| compound | system | functional | result |
|---|---|---|---|
| NbB2 | (11-20) film, about 9 Å thick, with Hf for the outermost Nb | optB86b-vdW | average DOS within approximately ±0.2 eV of the Fermi level 0.141 states/eV per atom |
| B20 manganese monosilicide | (001) surface plane, 8.9 Å thick film | PBEsol | specific surface energy 2.5 J m-2 |